| Crystal | Space group | System | Method | Remark | Result |
|---|---|---|---|---|---|
| Ge(100)-(2×1), with one H on each dimer atom | - | etch step (*Ge)Ge(OH)3 + H2O(g) + NH3(g) → *GeH + Ge(OH)4(g) + NH3(g) (H2O breaking the last Ge-Ge back bond, with NH3 as the proton's relay; once the site has reacted with 2 H2O), 1.28 nm² cell | rev-vdW-DF2//r2SCAN+rVV10 | r2SCAN+rVV10 missed its lab check on barriers | activation barrier (from the adsorbed state) 1.02 eV; transition-state energy (relative to the separated reactants) -0.02 eV; overall barrier (largest rise from any state to a later one, desorption included) 1.41 eV |
| amorphous multicomponent oxide with In, Ga and Zn cations in a mole ratio of 5:1:6 | - | O atom (bonded to 1 In and 3 Zn; 3.08 Å from the defect) at an O vacancy (charge +2; the missing O was bonded to 2 In and 2 Zn; nearest metals Zn at 2.1 Å, In at 2.2 Å, In at 2.3 Å, Zn at 2.4 Å and Zn at 3.2 Å) | LAK on r2SCAN geometries | such values missed their lab check; a learned potential made the glass; the sign means little, as η is near 1 | quadrupole coupling C_Q of ¹⁷O -1.59 MHz |
| thermal ALD of TiSi on Si-terminated TiSi(210) (axes b < c < a) from Ti(CH3)2Cp2, then SiH2I2 | - | doses: 10 Pa for 2 s then 100 Pa for 10 s, with 5 s purges | a mean-field microkinetic model on rev-vdW-DF2 (worse than guessing on published processes) | this model missed its lab check; growth from the precursor alone may be false; the model has no sink for the precursor's carbon, so any that stays limits growth; some by-products' volatility is assumed; no growth of TiSi, with solid SiC favoured; that may be false, as this functional puts deposition too far uphill | net Si growth per cycle (100 °C) 0.00 atoms/nm²; net Ti growth per cycle (100 °C) 0.00 atoms/nm²; net Si growth per cycle (200 °C) 0.00 atoms/nm²; net Ti growth per cycle (200 °C) 0.00 atoms/nm²; net Si growth per cycle (400 °C) 0.019 atoms/nm²; net Ti growth per cycle (400 °C) 0.0096 atoms/nm² |
| bare (100) face of TiN | - | N atom (in C9H24N3Zr; bonded to 2 C and Zr, and to Ti of the surface; one of 2 alike) of the adsorbed product of the step Zr(NEtMe)4 → Zr(NEtMe)3* + NEtMe*, adsorption density 0.86 nm⁻² | r2SCAN+rVV10 | the product may have lower forms | shortest bond length N-C 1.46 Å; longest bond length N-C 1.47 Å; bond length N-Zr 2.16 Å; bond length N-Ti (to the surface) 2.34 Å; height above the adsorbate-free surface's top heavy atom 2.3 Å |
| 2H-MoS2 (P63/mmc) with As on 1.56% of the S sites (5.8×10²⁰ cm⁻³) | - | bulk layered crystal, periodic array of neutral dopants, at the undoped r2SCAN+rVV10 lattice, no spin-orbit coupling | r2SCAN on r2SCAN+rVV10 geometries | not checked against measurements | Fermi level below the valence band edge (undoped host with as many holes in rigid bands) 0.321 eV; density of states at the Fermi level (undoped host with as many holes in rigid bands) 2.9e+21 per eV per cm³ |
| added Sn atom in a-SiCN:H (H content 21 at.%) | - | charge state +1, averaged over the lowest-energy site in each cell | DFT (r2SCAN) | this method missed its lab check; the glass is a bond-switching model; the guest binds to a flaw of the glass in some cells; charge or spin leaves the guest in some cells | distance from Sn to its nearest atom 2.01 Å |
| the aqueous half-reaction [As(HPO4)(OH)4]⁻ + 2 e⁻ ⇌ [AsO(PO4)(OH)]³⁻ + 2 H2O | - | ligand, in any protonation state: phosphate | r2SCAN-D4/SMD//B3LYP-D4 with 12 explicit outer waters | the method's mean absolute error on like measurements is 0.30 V | standard reduction potential vs SHE 0.11 V |
| reaction Ru(Me-amd)2(CO)2* + H* → Ru(Me-amd)(CO)2* + HMe-amd* on Ru(0001) precovered with 10.1 H per nm² | - | 1.59 nm² cell, HMe-amd: N,N'-dimethylacetamidine, Me-amd: N,N'-dimethylacetamidinate | harmonic transition-state theory on rev-vdW-DF2 | this method missed its lab check on clean surfaces' barriers; the search may have missed a lower arrangement of the layer; the barrier may be too low, as DFT didn't follow the whole path; may be too fast, as any rise to the separated fragments isn't counted | log10 of the forward rate constant in s⁻¹ (200 °C, per site at unit coverages) 0.9; log10 of the forward rate constant in s⁻¹ (300 °C, per site at unit coverages) 3.4; log10 of the forward rate constant in s⁻¹ (400 °C, per site at unit coverages) 5.2 |
| ZrSiO4 | I41/amd | La on Zr's site next to a vacancy of O, charge +2, spin 1/2, about C1 symmetry, nucleus: Si with 4 O at 1.61 to 1.65 Å, 2.89 Å from the atom with the most spin | PBEsol on HSE06 geometries | the defect's images may have set the spin's place | net spin on the atom (in its Voronoi cell) -0.002 electrons |
| TiRu | Pm3̄m | vacancy-mediated hafnium diffusion, substitutional on the Ti site, paired with V_Ti | DFT (r2SCAN) | this method missed its lab check | activation energy of diffusion at a fixed vacancy concentration 2.67 eV |
| HfC | Fm3̄m | [100] tensile deformation with full transverse and shear relaxation | DFT (r2SCAN) | past the first instability in r2SCAN | strain energy (at 10% tensile strain) 132.5 meV/atom; strain energy (at 12.5% tensile strain) 189.5 meV/atom; strain energy (at 15% tensile strain) 250.3 meV/atom; strain energy (at 17.5% tensile strain) 313.1 meV/atom; strain energy (at 20% tensile strain) 376.6 meV/atom; strain energy (at 22.5% tensile strain) 440.0 meV/atom |
| gas-phase dissociative ionization e⁻ + Sc(OH)(OiPr)2 → Sc(OH)(OiPr) + OiPr⁺ (rearranged) + 2 e⁻ | - | - | r2SCAN-D4//ωB97X-D3(BJ) | not checked against measurements | thermochemical threshold energy at 0 K 10.47 eV |